{"compound": "AlGa3Sn4S4", "space_group": "Pm", "system": "at 1.5 GPa", "method": "rVV10", "remark": "doubtful: the cells may differ in a second way, such as a distortion that only some of them made, so their differences needn't come from the stated change", "volume [Å³/atom]": 24}
{"compound": "Zn3Hg5Se4Te4", "space_group": "P3m1", "system": "Cm order with 50% unlike pairs", "method": "SOGGA11", "volume [Å³/atom]": 32}
{"compound": "CdO", "space_group": "Fm-3m", "system": "on the lattice of CaO", "method": "PET-OMat-S (machine-learned potential)", "shear modulus (Hill average) [GPa]": 37.99, "Young's modulus (Hill average) [GPa]": 101.9, "elastic constant C11 [GPa]": 144.8, "elastic constant C12 [GPa]": 88.40, "elastic constant C44 [GPa]": 46.38, "Poisson's ratio (Hill average)": 0.342}
{"compound": "SbInPAs", "space_group": "#160", "method": "r²SCAN+rVV10", "volume [Å³/atom]": 30}